Computed values

r2SCAN gives orthorhombic Ba5Ru2O10 (C2221) an average second-order on-site IFC of Ba atoms of 94 N/m, an average second-order on-site IFC of Ru atoms of 556 N/m and an average second-order on-site IFC of O atoms of 155 N/m.

r2SCAN predicts that tetragonal Ag2BeGeSe4 (I-4) has an average second-order on-site IFC of Ag atoms of 47 N/m, an average second-order on-site IFC of Be atoms of 105 N/m, an average second-order on-site IFC of Ge atoms of 200 N/m and an average second-order on-site IFC of Se atoms of 131 N/m.

r2SCAN predicts that orthorhombic Ba2NbWN5 (Cmc21) has an average second-order on-site IFC of Ba atoms of 105 N/m, an average second-order on-site IFC of Nb atoms of 412 N/m, an average second-order on-site IFC of W atoms of 761 N/m and an average second-order on-site IFC of N atoms of 236 N/m.

r2SCAN gives triclinic Ag2S2O7 (P-1) an average second-order on-site IFC of Ag atoms of 42 N/m, an average second-order on-site IFC of S atoms of 1183 N/m and an average second-order on-site IFC of O atoms of 363 N/m.

r2SCAN predicts that monoclinic Na5InS4 (P21/m) has an average second-order on-site IFC of Na atoms of 38 N/m, an average second-order on-site IFC of In atoms of 166 N/m and an average second-order on-site IFC of S atoms of 89 N/m.

r2SCAN+U gives orthorhombic BaCrF5 (P212121) an average second-order on-site IFC of Ba atoms of 89 N/m, an average second-order on-site IFC of Cr atoms of 474 N/m and an average second-order on-site IFC of F atoms of 125 N/m.

r2SCAN predicts that FeCoAl12 (Amm2) has an average second-order on-site IFC of Fe atoms of 183 N/m, an average second-order on-site IFC of Co atoms of 152 N/m and an average second-order on-site IFC of Al atoms of 120 N/m.

r2SCAN gives monoclinic Sr6Ga2RuO12 (C2/m) an average second-order on-site IFC of Sr atoms of 108 N/m, an average second-order on-site IFC of Ga atoms of 256 N/m, an average second-order on-site IFC of Ru atoms of 631 N/m and an average second-order on-site IFC of O atoms of 157 N/m.